| Crystal | System | Theory | Remark | Result |
|---|---|---|---|---|
| SiO₂ with an amorphous structure | one HCl molecule, passing through a ring of 9 Si and 9 O at one periodic cell's bottleneck, centred 2.51 Å from the nearest atom of the undisturbed structure, closest contact 1.70 Å between H of the gas and O of the glass | transition-state theory on r2SCAN+rVV10 | not checked against measurements; a learned potential made the glass; uncertain by an order of magnitude or more; a real film may be far more permeable | log10 P at 200 °C for that cell (dilute-gas permeability P in mol/(m·s·Pa)) -16.8; log10 P at 400 °C for that cell (dilute-gas permeability P in mol/(m·s·Pa)) -16.2; log10 P at 900 °C for that cell (dilute-gas permeability P in mol/(m·s·Pa)) -15.5 |
| porous low-k organosilicate glass (SiCOH) with two methyl groups per three Si atoms (simulated as Si₂₇C₁₈O₄₅H₅₄) | one Kr atom | transition-state theory on PBE0-D3(BJ) on r2SCAN+rVV10 geometries | not checked against measurements; the glass is a bond-switching model; uncertain by an order of magnitude or more; a real film may be far more permeable; in some cells what the saddle joins is unconfirmed, or a lower path may be missing, or the top is approximate, as no saddle converged | common logarithm of the infinite-dilution permeability in mol m⁻¹ s⁻¹ Pa⁻¹ at T = 25 °C (median of 5 supercells) -11.4; common logarithm of the infinite-dilution permeability in mol m⁻¹ s⁻¹ Pa⁻¹ at T = 200 °C (median of 5 supercells) -12.1; common logarithm of the infinite-dilution permeability in mol m⁻¹ s⁻¹ Pa⁻¹ at T = 400 °C (median of 5 supercells) -12.4 |
| hydrogen-free a-SiOC containing 9 at.% carbon (Si₄₂C₁₀O₆₄ cell) | one H2O molecule | transition-state theory on rev-vdW-DF2 on r2SCAN+rVV10 geometries | not checked against measurements; the glass is a bond-switching model; may hold only below about 10^1 Pa; for the intact gas, which may also react with the glass; uncertain by an order of magnitude or more; a real film may be far more permeable; in some cells the gas only turns or shifts at the saddle, or the top is approximate, as no saddle converged | common logarithm of the infinite-dilution permeability in mol m⁻¹ s⁻¹ Pa⁻¹ at T = 25 °C (median of 5 supercells) -19.2 |